Computed values

At the r²SCAN+U+rVV10 level, Co2PoO3Cl2 (P21/m) shows a calculated smallest direct gap of 3.06 eV and a calculated Eg^SOC of 2.59 eV.
At the r2SCAN level, Y6PdAl (I4/mmm) shows a total magnetic moment per atom of 0.00 μ_B/atom.